tantalum niobium carbide (TaNbC) (P3m1, No. 156), substitutional boron on the carbon site (B(C)), 1 out of 9
functional: PBE
remark: doubtful: it includes the strain energy of another functional's geometry
ΔE_sub: 0.6 eV

Cd6SnSb (P4/mmm), Al substituting for Sn, 1 in 4
functional: r2SCAN+rVV10
remark: doubtful: it includes the strain energy of another functional's geometry
ΔE_sub: 0.4 eV